Calculations on HfZrZn (space group #69) with r2SCAN meta-GGA yield an elastic stiffness C11 of 161 GPa, an elastic stiffness C12 of 85.4 GPa, an elastic stiffness C13 of 85.9 GPa, an elastic stiffness C22 of 183 GPa, an elastic stiffness C23 of 56.7 GPa and an elastic stiffness C33 of 199 GPa.

Calculations on Sb3O4F (space group #14) with r2SCAN meta-GGA yield an elastic stiffness C44 of 19.9 GPa, an elastic stiffness C55 of 13.4 GPa, an elastic stiffness C66 of 16.4 GPa, an elastic stiffness C15 of -3.9 GPa, an elastic stiffness C25 of -2.6 GPa and an elastic stiffness C35 of -6.2 GPa.

Calculations on NiCrO3 (space group #2) with r2SCAN+U yield an elastic stiffness C11 of 363 GPa, an elastic stiffness C12 of 159 GPa, an elastic stiffness C13 of 137 GPa, an elastic stiffness C22 of 334 GPa, an elastic stiffness C23 of 129 GPa and an elastic stiffness C33 of 303 GPa.

With r2SCAN meta-GGA, we obtain for strontium copper oxychloride (space group #139) an elastic stiffness C11 of 152 GPa, an elastic stiffness C12 of 68.9 GPa, an elastic stiffness C13 of 33.3 GPa, an elastic stiffness C33 of 58.1 GPa, an elastic stiffness C44 of 32.4 GPa and an elastic stiffness C66 of 70.5 GPa.

Calculations on C6H5BrN2O (space group #14) with r2SCAN+rVV10 yield an elastic stiffness C44 of 3.5 GPa, an elastic stiffness C55 of 9.1 GPa, an elastic stiffness C66 of 1.2 GPa, an elastic stiffness C15 of -8.3 GPa, an elastic stiffness C25 of -0.2 GPa and an elastic stiffness C35 of -4.8 GPa.

Calculations on C8H8ClCuN2 (space group #2) with r2SCAN+rVV10 yield an elastic stiffness C11 of 16.3 GPa, an elastic stiffness C12 of 8.8 GPa, an elastic stiffness C13 of 6.7 GPa, an elastic stiffness C22 of 39.7 GPa, an elastic stiffness C23 of 16.2 GPa and an elastic stiffness C33 of 23.1 GPa.

Calculations on YZnAl (space group P63/mmc) with r2SCAN meta-GGA yield an elastic stiffness C11 of 174 GPa, an elastic stiffness C12 of 36.5 GPa, an elastic stiffness C13 of 45.5 GPa, an elastic stiffness C33 of 96.6 GPa and an elastic stiffness C44 of 69.1 GPa.

Calculations on FeIrGa (space group #189) with r2SCAN meta-GGA yield an elastic stiffness C11 of 332 GPa, an elastic stiffness C12 of 196 GPa, an elastic stiffness C13 of 100 GPa, an elastic stiffness C33 of 285 GPa and an elastic stiffness C44 of 54.1 GPa.

Calculations on KSmP4O12 (space group #15) with r2SCAN meta-GGA yield an elastic stiffness C46 of 8.0 GPa.

With r2SCAN+U, we obtain for NiFe2V3(PO4)6 (space group P1) an elastic stiffness C45 of -11.6 GPa, an elastic stiffness C46 of -1.4 GPa and an elastic stiffness C56 of 5.3 GPa.

Calculations on TiWP2 (space group #44) with r2SCAN meta-GGA yield an elastic stiffness C11 of 361 GPa, an elastic stiffness C12 of 161 GPa, an elastic stiffness C13 of 123 GPa, an elastic stiffness C22 of 345 GPa, an elastic stiffness C23 of 119 GPa and an elastic stiffness C33 of 279 GPa.

With r2SCAN meta-GGA, we obtain for V6P2N (space group C2/m) an elastic stiffness C44 of 139 GPa, an elastic stiffness C55 of 139 GPa, an elastic stiffness C66 of 151 GPa, an elastic stiffness C15 of 6.5 GPa, an elastic stiffness C25 of 8.5 GPa and an elastic stiffness C35 of -9.7 GPa.

With r2SCAN meta-GGA, we obtain for ScPt2Sn (space group Cmcm) an elastic stiffness C11 of 158 GPa, an elastic stiffness C12 of 122 GPa, an elastic stiffness C13 of 96.8 GPa, an elastic stiffness C22 of 180 GPa, an elastic stiffness C23 of 132 GPa and an elastic stiffness C33 of 264 GPa.

Calculations on Sr4PdIn3 (space group Pmm2) with r2SCAN meta-GGA yield an elastic stiffness C11 of 36.7 GPa, an elastic stiffness C12 of 23.7 GPa, an elastic stiffness C13 of 20.1 GPa, an elastic stiffness C22 of 62.6 GPa, an elastic stiffness C23 of 17.9 GPa and an elastic stiffness C33 of 48.5 GPa.

Calculations on Ba2CaLaTe4 (space group #10) with r2SCAN+rVV10 yield an elastic stiffness C44 of 35.5 GPa, an elastic stiffness C55 of 34.6 GPa, an elastic stiffness C66 of 23.8 GPa, an elastic stiffness C15 of -14.5 GPa, an elastic stiffness C25 of 14.9 GPa and an elastic stiffness C35 of 0.0 GPa.

Calculations on SbBO4 (space group I41/amd) with r2SCAN meta-GGA yield an elastic stiffness C11 of 468 GPa, an elastic stiffness C12 of 16.6 GPa, an elastic stiffness C13 of 171 GPa, an elastic stiffness C33 of 614 GPa, an elastic stiffness C44 of 143 GPa and an elastic stiffness C66 of 68.6 GPa.

Calculations on CaYPt2Ga4 (space group #38) with r2SCAN meta-GGA yield an elastic stiffness C11 of 127 GPa, an elastic stiffness C12 of 99.3 GPa, an elastic stiffness C13 of 48.6 GPa, an elastic stiffness C22 of 189 GPa, an elastic stiffness C23 of 77.3 GPa and an elastic stiffness C33 of 148 GPa.

With r2SCAN meta-GGA, we obtain for ZrNb2Mo2 (space group #63) an elastic stiffness C11 of 283 GPa, an elastic stiffness C12 of 128 GPa, an elastic stiffness C13 of 117 GPa, an elastic stiffness C22 of 257 GPa, an elastic stiffness C23 of 160 GPa and an elastic stiffness C33 of 218 GPa.

With r2SCAN meta-GGA, we obtain for tungsten semicarbide (space group #60) an elastic stiffness C44 of 168 GPa, an elastic stiffness C55 of 202 GPa and an elastic stiffness C66 of 214 GPa.

With r2SCAN meta-GGA, we obtain for V5Ru6Rh (space group #71) an elastic stiffness C11 of 401 GPa, an elastic stiffness C12 of 232 GPa, an elastic stiffness C13 of 195 GPa, an elastic stiffness C22 of 358 GPa, an elastic stiffness C23 of 225 GPa and an elastic stiffness C33 of 398 GPa.

With r2SCAN+rVV10, we obtain for Sr6S5 (space group #12) an elastic stiffness C44 of 34.9 GPa, an elastic stiffness C55 of 35.4 GPa, an elastic stiffness C66 of 29.9 GPa, an elastic stiffness C15 of -7.1 GPa, an elastic stiffness C25 of 7.2 GPa and an elastic stiffness C35 of 0.1 GPa.

Calculations on BaFeN3 (space group #12) with r2SCAN meta-GGA yield an elastic stiffness C11 of 90.7 GPa, an elastic stiffness C12 of 29.6 GPa, an elastic stiffness C13 of 28.5 GPa, an elastic stiffness C22 of 43.8 GPa, an elastic stiffness C23 of 41.0 GPa and an elastic stiffness C33 of 134 GPa.

Calculations on Na5InS4 (space group #11) with r2SCAN meta-GGA yield an elastic stiffness C44 of 8.7 GPa, an elastic stiffness C55 of 17.1 GPa, an elastic stiffness C66 of 18.5 GPa, an elastic stiffness C15 of 1.3 GPa, an elastic stiffness C25 of -6.7 GPa and an elastic stiffness C35 of 9.3 GPa.

With r2SCAN meta-GGA, we obtain for Ni3PdSi4 (space group #11) an elastic stiffness C46 of -8.7 GPa.

Calculations on SrTeS2 (space group C2/c) with r2SCAN+rVV10 (remark: elastically unstable) yield an elastic stiffness C11 of 85.8 GPa, an elastic stiffness C12 of 39.3 GPa, an elastic stiffness C13 of 19.5 GPa, an elastic stiffness C22 of 55.5 GPa, an elastic stiffness C23 of 13.4 GPa and an elastic stiffness C33 of 44.8 GPa.

Calculations on PbCl2-type thorium(IV) sulfide (space group #62) with r2SCAN meta-GGA yield an elastic stiffness C44 of 22.6 GPa, an elastic stiffness C55 of 38.6 GPa and an elastic stiffness C66 of 51.0 GPa.

Calculations on Ba2SnS4 (space group #33) with r2SCAN+rVV10 yield an elastic stiffness C44 of 19.1 GPa, an elastic stiffness C55 of 11.6 GPa and an elastic stiffness C66 of 16.1 GPa.

Calculations on VCoGe (space group Pnma) with r2SCAN meta-GGA yield an elastic stiffness C44 of 96.3 GPa, an elastic stiffness C55 of 102 GPa and an elastic stiffness C66 of 123 GPa.

With r2SCAN meta-GGA, we obtain for MgAl2B6 (space group #191) an elastic stiffness C11 of 584 GPa, an elastic stiffness C12 of 91.2 GPa, an elastic stiffness C13 of -25.0 GPa, an elastic stiffness C33 of 465 GPa and an elastic stiffness C44 of 56.8 GPa.

With r2SCAN meta-GGA, we obtain for Y2ZrN3 (space group #164) an elastic stiffness C11 of 390 GPa, an elastic stiffness C12 of 101 GPa, an elastic stiffness C13 of 105 GPa, an elastic stiffness C33 of 397 GPa, an elastic stiffness C44 of 152 GPa and an elastic stiffness C14 of 8.8 GPa.

Calculations on MgZr4S8 (space group #12) with r2SCAN meta-GGA yield an elastic stiffness C11 of 139 GPa, an elastic stiffness C12 of 37.7 GPa, an elastic stiffness C13 of 20.6 GPa, an elastic stiffness C22 of 135 GPa, an elastic stiffness C23 of 22.8 GPa and an elastic stiffness C33 of 68.8 GPa.

With r2SCAN+rVV10, we obtain for PbSnS3 (space group #62) an elastic stiffness C44 of 22.0 GPa, an elastic stiffness C55 of 21.8 GPa and an elastic stiffness C66 of 36.8 GPa.